{"formula": "hydroxylated α-cristobalite SiO2(101) (single silanols, 4.9 OH/nm²)", "case": "reaction O-SiH2(NHtBu)* + N2O → O-SiH(NHtBu)(OH)* + N2 (oxidant's insertion; following O-H* + SiH2(NHtBu)2 → O-SiH2(NHtBu)* + tBuNH2; the grafted Si is bonded to one O of the surface), 1.63 nm² supercell", "xc": "transition-state theory on HSE06-D3(BJ)//r2SCAN+rVV10 with a ωB97M-V cluster correction", "remark": "not checked against measurements; a lower path may exist", "log10(k_f/s⁻¹) at 300 °C starting from the adsorbed pre-reaction complex": -4.7, "log10(k_f/s⁻¹) at 400 °C starting from the adsorbed pre-reaction complex": -2.0}